reaction RuOF4(g) + 3 CO(g) → Ru(s) + 2 CF2O(g) + CO2(g)
functional: ωB97M-V with measured sublimation enthalpies
remark: this method missed its lab check
reaction enthalpy at 298 K: -6.25 eV

reaction MoOCl4(g) + 4 Zn(C2H5)2(g) → Mo(s) + 4 Zn(C2H5)Cl(g) + 7/2 C2H4(g) + CO(g) + 3 H2(g)
functional: ωB97M(2) with measured sublimation enthalpies
remark: the same calculation in ωB97M-V missed its lab check
reaction enthalpy at 298 K: -0.22 eV

reaction Rh(EtCp)(cod)(g) + 30 H2O(g) → Rh(s) + 15 CO2(g) + 81/2 H2(g), cod: 1,5-cyclooctadiene
functional: CCSD(T) with measured sublimation enthalpies
reaction enthalpy at 298 K: 13.48 eV

reaction Ir(acac)(CO)2(g) + 3 O3(g) → Ir(s) + 7 CO(g) + 7/2 H2(g) + 3 O2(g), acac: acetylacetonate
functional: ωB97M-V with measured sublimation enthalpies
remark: this method missed its lab check
reaction enthalpy at 298 K: -6.62 eV

reaction NiCp(NO)(g) + 6 SiH2Cl2(g) → NiSi2(s) + CpH(g) + 4 SiHCl3(g) + 7/2 H2(g) + NO(g)
functional: ωB97M-V with measured sublimation enthalpies and rev-vdW-DF2's formation energy of the solid
remark: this method missed its lab check
reaction enthalpy at 298 K: -2.08 eV